Computed values

crystal; symmetry; case; functional; calculated bandgap [eV]; expt.
MoRu; R3̄m; in the unit cell of RuRh; DFT (PBEsol); 0.00; unstrained Mo0.5Ru0.5 (alloy): band gap = 0 eV (a metal, no gap)